Calculated properties

Si–Si bond scission by NH₂O⁻ in water for the silicon model cluster SiHF₂–SiH₃, with 3 extra explicit water molecules and 1 M etchant, via an associative route | DLPNO-CCSD(T)/CBS//B3LYP-D4 plus ωB97M-V/SMD solvation (remark: this method missed its lab check) | ΔG‡(25 °C, largest rise from reactants or any earlier minimum): 59.0 kJ/mol | log10 of the per-bond transition state theory rate in s⁻¹ at 25 °C in 1 M etchant: 2.5
In-O bond breaking by F⁻(aq) in In₂O₃ modeled as an InF₂(H₂O)-OIn(OH)₂(H₂O) cluster, 1 M etchant, 3 extra explicit solvent waters, competing path to the lowest found, bond from metal to incoming group forms first | ωB97M-V/SMD//B3LYP-D4 (remark: this method missed its lab check; the metal has fewer neighbors than in many solids, so may react far more easily than its film; the metal may hold too few waters; ωB97M-V's barriers on metals are below measured ones; forms with a further bridge, which can be much lower, were left out) | ΔG‡(25 °C, largest rise from reactants or any earlier minimum): 58.9 kJ/mol